{"compound": "α-cristobalite SiO2(101) at a hydroxyl coverage of 4.9 nm⁻² (one OH per silanol Si)", "system": "reaction Ga-O-H* + LaCp3 → Ga-O-La(C5H5)2* + CpH (next cycle's ligand exchange; following O-H* + GaMe3 → O-GaMe2* + CH4 and then O-GaMe2* + H2O → O-GaMe(OH)* + CH4 and then O-GaMe(OH)* + H2O → O-Ga(OH)2* + CH4; the grafted Ga is bonded to one O and one OH of the surface), cell area 1.63 nm²", "method": "HSE06-D3(BJ)//r²SCAN+rVV10", "remark": "the reference surface relaxed to a lower form; the starting fragment isn't quite the equation's", "calculated gap of the thin slab with its surface states (before the step) [eV]": 7.14, "highest occupied level of the slab (before the step, relative to vacuum) [eV]": -8.66, "lowest unoccupied level of the slab (before the step, relative to vacuum) [eV]": -1.51, "calculated gap of the thin slab with its surface states (at the transition state) [eV]": 4.10, "calculated gap of the thin slab with its surface states (after the step, with any gaseous product gone) [eV]": 4.50, "highest occupied level of the slab (after the step, with any gaseous product gone, relative to vacuum) [eV]": -6.16}